crystal; system; functional; remark; result
a-GaZnO (Ga:Zn = 2:1); "H atom (neighbours Ga at 1.58 Å (which has 3 O); nearest O at 2.79 and 2.84 Å) at an O vacancy holding one H (charge 0; as H on metal; the missing O was bonded to 3 Ga; nearest metals Ga at 2.2 Å, Ga at 2.3 Å, Ga at 2.4 Å, Ga at 2.7 Å and Zn at 3.0 Å)"; HSE06 on r²SCAN geometries; "a learned potential made the glass; this form is never the stable one in HSE06"; l = 0 component of the spin population in the atom's PAW augmentation sphere 0.008 electrons
amorphous In-Ga-Zn oxide (In:Ga:Zn = 2:3:1); "In atom (neighbours O at 2.05, 2.09, 2.13, 2.15 and 2.16 Å; nearest metal Zn at 3.03 Å; 2.49 Å from the defect) at an O vacancy holding one H (charge 0; as H on metal; the missing O was bonded to 1 In and 2 Ga; nearest metals Ga at 1.8 Å, Ga at 2.0 Å, In at 2.5 Å, In at 2.6 Å and Ga at 3.5 Å)"; LAK on r²SCAN geometries; "a learned potential made the glass; it may ionize in a larger cell; this form is never the stable one in HSE06"; "l = 0 component of the spin population in the atom's PAW augmentation sphere 0.004 electrons; np↑ − np↓ within the atomic PAW sphere 0.000 electrons; d-orbital spin population in the atom's PAW sphere 0.000 electrons"
amorphous In-Zn oxide (In:Zn = 1:2); "H atom (neighbours Zn at 1.75 Å (which has 5 O), Zn at 1.77 Å (4 O); nearest O at 2.44 and 2.54 Å) at an O vacancy with one H 2.0 Å away (charge 0; as H on metal; the missing O was bonded to 2 In and 2 Zn; the metals nearest to the vacant site are Zn at 1.9 Å, In at 2.0 Å, In at 2.2 Å, Zn at 3.0 Å and Zn at 3.3 Å)"; r2SCAN meta-GGA; "a learned potential made the glass; it may ionize in a larger cell; this form is never the stable one in HSE06"; l = 0 component of the spin population in the atom's PAW augmentation sphere 0.035 electrons
a-InGaO (In:Ga = 1:5); "H atom (neighbours Ga at 1.72 Å (which has 4 O), In at 1.84 Å (4 O); nearest O at 2.38 and 2.42 Å) at an O vacancy with one H 3.9 Å away (charge 0; as H on metal; the missing O was bonded to 1 In and 2 Ga; the metals nearest to the vacant site are Ga at 1.8 Å, In at 1.8 Å, Ga at 2.3 Å, In at 3.3 Å and Ga at 3.5 Å)"; LAK on r²SCAN geometries; "a learned potential made the glass; this form is never the stable one in HSE06"; l = 0 component of the spin population in the atom's PAW augmentation sphere 0.001 electrons
a-GaZnO (Ga:Zn = 5:1); "H atom (neighbours Ga at 1.57 Å (which has 3 O); nearest O at 2.26 and 2.42 Å) at an O vacancy with one H 2.5 Å away (charge 0; as H on metal; the missing O was bonded to 2 Ga and 1 Zn; the metals nearest to the vacant site are Ga at 1.7 Å, Ga at 1.8 Å, Zn at 2.4 Å, Ga at 2.9 Å and Ga at 3.1 Å)"; LAK on r²SCAN geometries; "a learned potential made the glass; this form is never the stable one in HSE06"; l = 0 component of the spin population in the atom's PAW augmentation sphere 0.001 electrons
a-InGaZnO4 (cooling rate 270 K/ps); "O atom (neighbours Ga at 1.94 Å (which has 3 O), In at 2.11 Å (5 O), In at 2.20 Å (5 O), In at 2.28 Å (6 O); 3.57 Å from the defect) at an O vacancy holding one H (charge 0; as H on metal; the missing O was bonded to 2 In and 1 Ga; nearest metals Ga at 1.9 Å, In at 2.3 Å, Zn at 2.7 Å, In at 2.7 Å and In at 3.6 Å)"; r2SCAN meta-GGA; "a learned potential made the glass; it may ionize in a larger cell; this form is never the stable one in HSE06"; "l = 0 component of the spin population in the atom's PAW augmentation sphere 0.009 electrons; np↑ − np↓ within the atomic PAW sphere 0.042 electrons"
amorphous In-Zn oxide (In:Zn = 1:1); "O atom (neighbours Zn at 1.94 Å (which has 3 O), Zn at 2.01 Å (4 O), In at 2.11 Å (5 O), In at 2.19 Å (6 O); 2.62 Å from the defect) at an O vacancy with one H 2.7 Å away (charge 0; as H on metal; the missing O was bonded to 2 In and 1 Zn; the metals nearest to the vacant site are In at 1.7 Å, Zn at 2.1 Å, In at 2.2 Å, In at 3.1 Å and Zn at 3.7 Å)"; r2SCAN meta-GGA; "a learned potential made the glass; this form is never the stable one in HSE06"; "l = 0 component of the spin population in the atom's PAW augmentation sphere 0.003 electrons; np↑ − np↓ within the atomic PAW sphere 0.038 electrons"
amorphous Ga2O3; "O atom (neighbours Ga at 1.90 Å (which has 3 O), Ga at 1.99 Å (6 O), Ga at 2.01 Å (4 O), Ga at 2.24 Å (5 O); 2.77 Å from the defect) at an O vacancy holding one H (charge 0; as H on metal; the missing O was bonded to 3 Ga; nearest metals Ga at 2.0 Å, Ga at 2.1 Å, Ga at 2.1 Å, Ga at 3.0 Å and Ga at 3.2 Å)"; LAK on r²SCAN geometries; "a learned potential made the glass; this form is never the stable one in HSE06"; "l = 0 component of the spin population in the atom's PAW augmentation sphere 0.006 electrons; np↑ − np↓ within the atomic PAW sphere 0.061 electrons"
amorphous oxide with a metal composition of In:Ga:Zn = 1:1:4; "H atom (neighbours Zn at 1.71 Å (which has 3 O), Zn at 1.75 Å (3 O), In at 2.30 Å (2 O); nearest O at 2.82 and 2.95 Å) at an O vacancy holding one H (charge 0; as H on metal; the missing O was bonded to 1 In and 2 Zn; nearest metals Zn at 1.8 Å, Zn at 1.9 Å, In at 2.5 Å, Zn at 2.8 Å and In at 3.0 Å)"; HSE06 on r²SCAN geometries; "a learned potential made the glass; this form is never the stable one in HSE06"; l = 0 component of the spin population in the atom's PAW augmentation sphere 0.023 electrons
amorphous In-Ga-Zn oxide (In:Ga:Zn = 1:4:1); "Ga atom (neighbours O at 1.84, 1.86 and 1.86 Å; nearest metal Ga at 2.66 Å; 1.75 Å from the defect) with the most spin in its sphere at an O vacancy with one H 3.0 Å away (charge 0; as a hydroxyl; the missing O was bonded to 1 In and 2 Ga; the metals nearest to the vacant site are Ga at 1.4 Å, In at 1.7 Å, Ga at 1.7 Å, Ga at 3.3 Å and Ga at 3.4 Å)"; r2SCAN meta-GGA; "a learned potential made the glass; it may ionize in a larger cell"; "l = 0 component of the spin population in the atom's PAW augmentation sphere 0.088 electrons; np↑ − np↓ within the atomic PAW sphere 0.070 electrons; d-orbital spin population in the atom's PAW sphere 0.006 electrons"
amorphous oxide with a metal composition of In:Ga:Zn = 1:1:2; "In atom (neighbours O at 2.08, 2.12, 2.16 and 2.19 Å; nearest metal Zn at 3.30 Å; 2.06 Å from the defect) at an O vacancy with one H 4.3 Å away (charge 0; as H on metal; the missing O was bonded to 2 In and 2 Zn; the metals nearest to the vacant site are Zn at 1.9 Å, In at 2.1 Å, Zn at 2.2 Å, Zn at 2.6 Å and Zn at 3.2 Å)"; HSE06 on r²SCAN geometries; "a learned potential made the glass; it may ionize in a larger cell; this form is never the stable one in HSE06"; "l = 0 component of the spin population in the atom's PAW augmentation sphere 0.051 electrons; np↑ − np↓ within the atomic PAW sphere 0.022 electrons; d-orbital spin population in the atom's PAW sphere 0.007 electrons"
a-GaZnO (Ga:Zn = 1:2); "O atom (neighbours Ga at 1.89 Å (which has 3 O), Zn at 1.99 Å (4 O), Zn at 2.03 Å (5 O), Zn at 2.22 Å (4 O); 3.15 Å from the defect) at an O vacancy (charge +1; the missing O was bonded to 2 Ga and 1 Zn; nearest metals Zn at 1.4 Å, Ga at 2.1 Å, Ga at 2.5 Å, Ga at 2.7 Å and Ga at 3.3 Å)"; LAK on r²SCAN geometries; "a learned potential made the glass; this form is never the stable one in HSE06"; "l = 0 component of the spin population in the atom's PAW augmentation sphere 0.006 electrons; np↑ − np↓ within the atomic PAW sphere 0.075 electrons"
a-GaZnO (Ga:Zn = 1:5); "O atom (neighbours Zn at 1.87 Å (which has 2 O), Zn at 1.89 Å (4 O), Zn at 1.89 Å (4 O); 5.05 Å from the defect) at an O vacancy holding one H (charge 0; as H on metal; the missing O was bonded to 2 Ga and 1 Zn; nearest metals Ga at 1.7 Å, Zn at 2.0 Å, Ga at 2.9 Å, Zn at 3.0 Å and Zn at 3.3 Å)"; r2SCAN meta-GGA; "a learned potential made the glass; it may ionize in a larger cell; this form is never the stable one in HSE06"; "l = 0 component of the spin population in the atom's PAW augmentation sphere 0.006 electrons; np↑ − np↓ within the atomic PAW sphere 0.026 electrons"
amorphous oxide with a metal composition of In:Ga:Zn = 1:3:2; "O atom (neighbours Ga at 1.83 Å (which has 4 O), Ga at 1.88 Å (3 O), Zn at 2.00 Å (4 O); 3.03 Å from the defect) at an O vacancy holding one H (charge 0; as H on metal; the missing O was bonded to 1 In and 2 Ga; nearest metals Ga at 1.7 Å, In at 2.2 Å, Ga at 2.8 Å, Ga at 2.8 Å and Ga at 3.3 Å)"; HSE06 on r²SCAN geometries; "a learned potential made the glass; this form is never the stable one in HSE06"; "l = 0 component of the spin population in the atom's PAW augmentation sphere 0.008 electrons; np↑ − np↓ within the atomic PAW sphere 0.055 electrons"
amorphous oxide with a metal composition of In:Ga:Zn = 2:1:2; "O atom (neighbours Ga at 1.93 Å (which has 4 O), In at 2.20 Å (4 O), In at 2.31 Å (6 O), In at 2.35 Å (6 O); 2.48 Å from the defect) at an O vacancy with one H 3.6 Å away (charge 0; as H on metal; the missing O was bonded to 1 In, 1 Ga and 1 Zn; the metals nearest to the vacant site are In at 1.9 Å, In at 2.0 Å, In at 2.1 Å, In at 3.3 Å and In at 3.8 Å)"; LAK on r²SCAN geometries; "a learned potential made the glass; this form is never the stable one in HSE06"; "l = 0 component of the spin population in the atom's PAW augmentation sphere 0.007 electrons; np↑ − np↓ within the atomic PAW sphere 0.057 electrons"
amorphous oxide with a metal composition of In:Ga:Zn = 1:2:1; "H atom (neighbours Zn at 1.68 Å (which has 4 O), In at 2.02 Å (4 O); nearest O at 2.69 and 2.78 Å) at an O vacancy holding one H (charge 0; as H on metal; the missing O was bonded to 1 In, 1 Ga and 1 Zn; nearest metals Ga at 1.8 Å, Zn at 2.2 Å, In at 2.5 Å, Zn at 3.2 Å and Ga at 3.2 Å)"; r2SCAN meta-GGA; "a learned potential made the glass; this form is never the stable one in HSE06"; l = 0 component of the spin population in the atom's PAW augmentation sphere 0.011 electrons
amorphous oxide with a metal composition of In:Ga:Zn = 1:3:6; "In atom (neighbours O at 2.09, 2.09, 2.16, 2.24, 2.24 and 2.29 Å; nearest metal Ga at 3.02 Å; 4.97 Å from the defect) at an O vacancy with one H 2.3 Å away (charge 0; as H on metal; the missing O was bonded to 1 Ga and 2 Zn; the metals nearest to the vacant site are Ga at 1.7 Å, Zn at 1.8 Å, Zn at 2.2 Å, Zn at 2.6 Å and Ga at 3.2 Å)"; HSE06 on r²SCAN geometries; "a learned potential made the glass; this form is never the stable one in HSE06"; "l = 0 component of the spin population in the atom's PAW augmentation sphere 0.003 electrons; np↑ − np↓ within the atomic PAW sphere 0.002 electrons; d-orbital spin population in the atom's PAW sphere 0.001 electrons"
amorphous oxide with a metal composition of In:Ga:Zn = 5:1:6; "H atom (neighbours Zn at 1.62 Å (which has 3 O), Zn at 1.81 Å (4 O), Zn at 1.90 Å (4 O); nearest O at 2.30 and 2.56 Å) at an O vacancy with one H 4.0 Å away (charge 0; as H on metal; the missing O was bonded to 4 Zn; the metals nearest to the vacant site are Zn at 1.7 Å, Zn at 1.9 Å, Zn at 2.0 Å, In at 2.5 Å and Zn at 3.2 Å)"; r2SCAN meta-GGA; "a learned potential made the glass; it may ionize in a larger cell; this form is never the stable one in HSE06"; l = 0 component of the spin population in the atom's PAW augmentation sphere 0.007 electrons
a-InGaO (In:Ga = 1:1); "In atom (neighbours O at 2.05, 2.06, 2.10, 2.27 and 2.30 Å; nearest metal Ga at 2.90 Å; 3.81 Å from the defect) at an O vacancy (charge +1; the missing O was bonded to 1 In and 2 Ga; nearest metals Ga at 1.6 Å, In at 2.1 Å, Ga at 2.8 Å, In at 3.4 Å and Ga at 3.5 Å)"; HSE06 on r²SCAN geometries; a learned potential made the glass; "l = 0 component of the spin population in the atom's PAW augmentation sphere 0.003 electrons; np↑ − np↓ within the atomic PAW sphere 0.001 electrons; d-orbital spin population in the atom's PAW sphere 0.000 electrons"
amorphous In-Ga oxide (In:Ga = 1:2); "O atom (neighbours Ga at 1.85 Å (which has 4 O), Ga at 1.89 Å (4 O), Ga at 1.99 Å (4 O); 2.43 Å from the defect) at an O vacancy holding one H (charge 0; as H on metal; the missing O was bonded to 3 Ga; nearest metals Ga at 1.6 Å, Ga at 1.9 Å, Ga at 2.3 Å, In at 3.3 Å and In at 3.7 Å)"; HSE06 on r²SCAN geometries; "a learned potential made the glass; it may ionize in a larger cell; this form is never the stable one in HSE06"; "l = 0 component of the spin population in the atom's PAW augmentation sphere 0.010 electrons; np↑ − np↓ within the atomic PAW sphere 0.034 electrons"
amorphous Ga-Zn oxide (Ga:Zn = 1:1); "Ga atom (neighbours O at 1.86, 1.87 and 2.06 Å; nearest metal Ga at 3.01 Å; 1.84 Å from the defect) with the most spin in its sphere at an O vacancy holding one H (charge 0; as H on metal; the missing O was bonded to 2 Ga and 1 Zn; nearest metals Ga at 1.8 Å, Ga at 1.8 Å, Ga at 3.5 Å, Zn at 3.6 Å and Zn at 3.6 Å)"; HSE06 on r²SCAN geometries; "a learned potential made the glass; this form is never the stable one in HSE06"; "l = 0 component of the spin population in the atom's PAW augmentation sphere 0.221 electrons; np↑ − np↓ within the atomic PAW sphere 0.110 electrons; d-orbital spin population in the atom's PAW sphere 0.003 electrons"
amorphous oxide with a metal composition of In:Ga:Zn = 2:1:3; "H atom (neighbours In at 1.90 Å (which has 5 O), In at 2.06 Å (5 O); nearest O at 2.60 and 2.72 Å) at an O vacancy holding one H (charge 0; as H on metal; the missing O was bonded to 1 In and 2 Zn; nearest metals Zn at 1.9 Å, In at 2.2 Å, Zn at 2.2 Å, In at 2.8 Å and Zn at 3.1 Å)"; HSE06 on r²SCAN geometries; "a learned potential made the glass; it may ionize in a larger cell; this form is never the stable one in HSE06"; l = 0 component of the spin population in the atom's PAW augmentation sphere 0.020 electrons
amorphous In-Ga-Zn oxide (In:Ga:Zn = 5:1:3); "In atom (neighbours O at 2.06, 2.11, 2.20, 2.28 and 2.60 Å; nearest metal In at 3.23 Å; 2.1 Å from the defect) at an O vacancy holding one H (charge 0; as H on metal; the missing O was bonded to 2 In and 2 Zn; nearest metals Zn at 2.0 Å, In at 2.1 Å, In at 2.1 Å, Zn at 3.2 Å and Zn at 3.5 Å)"; HSE06 on r²SCAN geometries; "a learned potential made the glass; it may ionize in a larger cell; this form is never the stable one in HSE06"; "l = 0 component of the spin population in the atom's PAW augmentation sphere 0.043 electrons; np↑ − np↓ within the atomic PAW sphere 0.026 electrons; d-orbital spin population in the atom's PAW sphere 0.007 electrons"
amorphous oxide with a metal composition of In:Ga:Zn = 10:1:1; "In atom (neighbours O at 2.06, 2.07, 2.20 and 2.24 Å; nearest metal In at 2.98 Å; 1.99 Å from the defect) at an O vacancy holding one H (charge 0; as H on metal; the missing O was bonded to 4 In; nearest metals In at 1.9 Å, In at 2.0 Å, In at 2.5 Å, In at 2.9 Å and In at 4.1 Å)"; r2SCAN meta-GGA; "a learned potential made the glass; it may ionize in a larger cell; this form is never the stable one in HSE06"; "l = 0 component of the spin population in the atom's PAW augmentation sphere 0.053 electrons; np↑ − np↓ within the atomic PAW sphere 0.041 electrons; d-orbital spin population in the atom's PAW sphere 0.008 electrons"